First-principles data

- Sb-for-Ta substitution in amorphous Ru50Ta50, mean over sites: r2SCAN (remark: this method missed its lab check; a learned potential made the glass; only 1 site gave a value; sites were chosen for an easy hop of the host's atom) difference in vacancy-mediated diffusion activation energy from Ta self-diffusion, taken as barrier difference less vacancy binding energy -1.28 eV